Simulation summary

Compound & System & Theory & Remark & log10 uptake-rate ratio, W(110) over Si$_3$N$_4$, at 250 °C (lower bound) & log10 uptake-rate ratio, W(110) over Si$_3$N$_4$, at 350 °C (lower bound) & Upper limit of log10 of the uptake rate on W(110) over that on Si$_3$N$_4$ at 250 °C & Upper limit of log10 of the uptake rate on W(110) over that on Si$_3$N$_4$ at 350 °C \\
\hline
bare W(110) vs. amorphous Si$_3$N$_4$ (4.3 nm⁻² NH$_2$, 4.3 nm⁻² NH) & initial uptake of HfCl4 after the inhibitor 3-hexyne (100 Pa; a layer with a one-molecule gap in each cell wherever it stays), precursor gas at 10 Pa & transition-state theory on optB88-vdW//r²SCAN+rVV10 (no better than guessing on published processes) & r2SCAN+rVV10 missed its lab check on sticking probabilities; first steps on ideal surfaces, not a film's selectivity; one patch of a glass that a learned potential made; the limits are for a further step that takes 1 s or no time; the slab has a lower form; this approach missed its lab check on selectivity; uptake on Si3N4 may be too high; uptake on W(110) is rough & -2.4 & -4.8 & -1.3 & -1.7 \\